We ran r2SCAN meta-GGA on HfVSi [I4/mmm] and found that its cell volume per atom is 15.9 A^3/atom.